Simulation summary

Within RS-DDH, RbKHgTe (F-43m) is found to have a computed energy band gap of 2.7 eV.
Within HSE06, Zr2VTe4 (P-1) is found to have an average DOS within approximately ±0.4 eV of the Fermi level of 0.323 states/eV per atom and a maximum local spin moment of 2.444 Bohr magnetons.
PuPd2Si2 (I4/mmm) (+2.4% biaxial strain in the (110) plane, other dimensions held) was studied in LDA+SOC, where its average DOS within approximately ±0.4 eV of the Fermi level equals 1.436 states/eV per atom, its maximum local spin moment equals 4.498 Bohr magnetons and its largest absolute orbital contribution to an atom's magnetic moment equals 2.824 Bohr magnetons.
Within r2SCAN+rVV10, SrH2S2 (P-3m1) is found to have a cell parameter a of 4.621 Å, a lattice constant c of 5.838 Å, a crystal density of 2.365 g cm⁻³ and a mean nearest-neighbor separation of 1.675 Å.